First-principles data

crystal; symmetry; theory; remark; result
RhPdBi2; P-3m1, No. 164; r2SCAN; -; compression modulus 110 GPa
Zr2AuO; Cmcm, No. 63; r2SCAN; -; ρλ figure of merit along the worst transport axis 26.4 ×10⁻¹⁶ Ω m²
SrVF4; C2/c; r2SCAN+U; -; "average net Bader charge per Sr atom 1.73 e; average net Bader charge per V atom 1.62 e; average net Bader charge per F atom -0.84 e"
CsRb2TiF7; P4/mbm, No. 127; r2SCAN; -; formation energy -3.42 eV/atom
YMg2CuAu4; R-3m, No. 166; r2SCAN; -; formation energy -0.55 eV/atom
Cs3KTh2S6; C2/m; r2SCAN+rVV10; -; "density-of-states mass of conduction electrons 0.99 m₀; N_C (300 K) 2.5e+19 cm^-3; energy difference between the first and second conduction bands 0.33 eV; hole mass 2.2 m₀; m_dh* 3.3 m₀; valence-band effective DOS at 300 K 1.5e+20 cm^-3"
VW2Mn5B2; P4/mbm, No. 127; r2SCAN; -; "average net Bader charge per V atom 0.82 e; average net Bader charge per W atom 0.52 e; average net Bader charge per Mn atom -0.01 e; average net Bader charge per B atom -0.90 e"
C14H18N4O12Zn; P-1, No. 2; HSE06; -; "calculated minimum direct band gap 3.94 eV; calculated energy gap including spin-orbit interaction 3.83 eV"
ZrTa2Nb3; P4/mmm, No. 123; r2SCAN; -; "real part of the relative permittivity at 633 nm -6.7; imaginary part of the dielectric constant at a wavelength of 633 nm 14"
RaMgPH; P3m1, No. 156; r2SCAN; -; "density-of-states mass of conduction electrons 1.5 m₀; N_C (300 K) 4.8e+19 cm^-3; energy difference between the first and second conduction bands 1.31 eV; hole mass 1.1 m₀; m_dh* 1.1 m₀; valence-band effective DOS at 300 K 3e+19 cm^-3"
Ac3Cu2AlO9; P-3m1, No. 164; r2SCAN shifted to the HSE06 gap; -; "zero-frequency electronic refractive index 2.72; optical dielectric constant 7.40; real part of the complex refractive index at 589 nm 3.67; double refraction at long wavelengths 0.015; optical anisotropy Δn (589 nm) 0.338; direct optical absorption onset E_onset at 1 μm⁻¹ 2.05 eV"
La2Ir3AgSb4; P-4m2, No. 115; r2SCAN; -; ρλ figure of merit along the worst transport axis 56.8 ×10⁻¹⁶ Ω m²
Mg3ZrPt4; Pmma, No. 51; r2SCAN; -; "Zr 4d PDOS at E_F (states/eV/Zr atom) 0.59; Pt 5d PDOS at E_F (states/eV/Pt atom) 0.13"
EuCu2; Imma, No. 74; r2SCAN; -; "d_NN(Cu–Cu) 2.53 angstrom; shortest Eu–Cu bond length 3.00 angstrom"
BaSm2PdO5; P4/mbm, No. 127; r2SCAN; 4f levels left out; "first-order pressure coefficient of the electronic gap 22.7 meV/GPa; calculated band-gap deformation potential dE_g/d ln V -3.19 eV; calculated direct band gap deformation potential ∂E_g,dir/∂ln V -3.18 eV; bulk modulus under hydrostatic loading 140 GPa"
ScGa2; Cmmm, No. 65; r2SCAN; -; "Sc 3d PDOS at E_F (states/eV/Sc atom) 0.62; Ga 4s PDOS at E_F (states/eV/Ga atom) 0.050; Ga 4p PDOS at E_F (states/eV/Ga atom) 0.22"
La6AgAu5; Immm, No. 71; r2SCAN; -; "average net Bader charge per La atom 1.47 e; average net Bader charge per Ag atom -1.05 e; average net Bader charge per Au atom -1.55 e"
Cs2MoCl4F2; C2/m, No. 12; r2SCAN+U+rVV10 shifted to the HSE06 gap; -; "zero-frequency electronic refractive index 1.75; optical dielectric constant 3.08; real part of the complex refractive index at 589 nm 1.80; double refraction at long wavelengths 0.128; optical anisotropy Δn (589 nm) 0.163; direct optical absorption onset E_onset at 1 μm⁻¹ 3.50 eV"
YPd6Zn; P4/mmm, No. 123; r2SCAN; -; "Drude plasma frequency 4.12 eV; root-mean-square Fermi velocity 3.35 ×10⁵ m/s; interconnect figure of merit ρλ 11.8 ×10⁻¹⁶ Ω m²; minimum plasma frequency 3.85 eV; ω_p,max 4.24 eV; ρλ product along the best axis 11.6 ×10⁻¹⁶ Ω m²"
BiIn2GaSe6; C2/c, No. 15; r2SCAN+rVV10; -; "mean Bader basin volume V_Bader of Bi 25.3 Å3; mean Bader basin volume V_Bader of In 19.8 Å3; mean Bader basin volume V_Bader of Ga 15.2 Å3; mean Bader basin volume V_Bader of Se 34.5 Å3"
Na2Li2ZrO4; C2/m, No. 12; r2SCAN; -; average electron effective mass 0.69 m₀
V6Mo5Fe; Immm, No. 71; r2SCAN; -; "ρλ figure of merit along the worst transport axis 9.70 ×10⁻¹⁶ Ω m²; degree of transport spin polarisation -24 %"
Rb2Am3O6; C2/m, No. 12; r2SCAN; -; "magnetic polarization J 0.91 T; spin polarisation P(E_F) 100 %"
CsSnSeS2; P-1, No. 2; r2SCAN+rVV10; -; "average net Bader charge per Cs atom 0.82 e; average net Bader charge per Sn atom 1.57 e; average net Bader charge per Se atom -0.45 e; average net Bader charge per S atom -0.97 e"